DFT results

r2SCAN on r2SCAN+rVV10 geometries run on free-standing HfO2 slab (parent phase: tetragonal P42/nmc, orientation: (001), cation layers: 6), indexed with a = 3.6 Å, b = 3.6 Å, c = 5.2 Å, 1 × (O → NH) per 25 Å² on each surface (remark: not checked against measurements; it may have no barrier to the lower form; only metastable) finished: surface energy (mean of both faces, relative to the crystal and free NH3 and H2O at 0 K) = 2.13 J/m2, energy relative to the bulk monoclinic (P21/c) phase and free NH3 and H2O at 0 K = 711.8 meV per cation, energy change from the bare film (per O replaced by NH, taking up NH3 and giving off H2O, negative if favorable) = 1.028 eV
one-shot HSE06 on r2SCAN+rVV10 orbitals and geometries run on free-standing ZrO2 slab (parent phase: tetragonal P42/nmc, orientation: (001), cation layers: 6), Miller indices referred to a 3.6 × 3.6 × 5.2 Å cell, under +3% biaxial strain, clean surfaces, symmetry-constrained (remark: not checked against measurements; keeps its phase only while its symmetry is held) finished: surface energy (mean of both faces, relative to the equally strained crystal) = 1.25 J/m2, energy relative to the bulk monoclinic (P21/c) phase without strain = 574.2 meV per cation
PBEsol on r2SCAN+rVV10 geometries run on Pca2_1 Hf0.5Zr0.5O2 (100) slab in vacuum (5 cation layers), spontaneous polarization along c, Hf/Zr/Hf/Zr plane sequence, bare slab (remark: not checked against measurements) finished: surface energy (mean of both faces) = 1.53 J/m2, energy relative to the bulk monoclinic (P21/c) phase = 542.6 meV per cation, energy of the crystal that it was cut from relative to the bulk monoclinic (P21/c) phase = 55.2 meV per cation, vacuum level at the polarization's positive face minus that at its negative face = -0.12 eV